When F6H8N2Sn (P-3m1) is calculated with r²SCAN+rVV10, the VB1–VB2 splitting is 0.00 eV.
We ran r²SCAN+rVV10 on thallium gold chloride (TlAuCl2) (R-3m) and found that its VB1–VB2 splitting is 0.27 eV.
When cesium barium tin selenide (Cs2BaSn2Se4) (C2/m) is calculated with r²SCAN+rVV10, the VB1–VB2 splitting is 0.91 eV.
We ran r²SCAN+rVV10 on C12H13N5O5 (P2_1) and found that its VB1–VB2 splitting is 0.00 eV.
We ran r2SCAN on lanthanum silver fluoride (LaAg2F11) (Ibam) and found that its VB1–VB2 splitting is 0.05 eV.
When LuNaO8S2 (P2_1/m) is calculated with r2SCAN, the VB1–VB2 splitting is 0.00 eV.
When Na4GeO4 (P-1) is calculated with r2SCAN, the VB1–VB2 splitting is 0.00 eV.
When thallium zirconium tungsten oxide (Tl2ZrW3O12) (C2) is calculated with r2SCAN, the VB1–VB2 splitting is 0.02 eV.
We ran r²SCAN+rVV10 on Br9Cs3Ge2Pb (P-3m1) and found that its VB1–VB2 splitting is 2.10 eV.
When LaSbO4 (P21/c) is calculated with r2SCAN, the VB1–VB2 splitting is 0.00 eV.
When RbCd2F5 (Immm) is calculated with r2SCAN, the VB1–VB2 splitting is 0.14 eV.
When Li6Br5Cl (C2/m) is calculated with r2SCAN, the VB1–VB2 splitting is 0.00 eV.
When cesium sodium osmium oxide (CsNaOsO4) (I-4) is calculated with r2SCAN, the VB1–VB2 splitting is 2.10 eV.
We ran r2SCAN on Cu2ZnO4 (I41/a) and found that its VB1–VB2 splitting is 0.02 eV.
We ran r²SCAN+rVV10 on rubidium silver chloride (Rb6AgCl5) (C2/m) and found that its VB1–VB2 splitting is 2.52 eV.
When Cs2SnTe4 (Pnma) is calculated with r²SCAN+rVV10, the VB1–VB2 splitting is 0.00 eV.